The recoil ejection of Br from the surface of reconstruction of clean monoclinic HfO2(001) in which 2 Br were then put in place of O at 0.9 per nm² (Br bonded to 3 Hf atoms of the slab and 0.69 Å lower than the highest atom, initial velocity along the outward normal, 1.06 nm² supercell, T = 0 K) was studied in HSE06 on r2SCAN geometries (remark: not checked against measurements), where its energy to remove a neutral Br atom to infinity without relaxation equals 5.33 eV.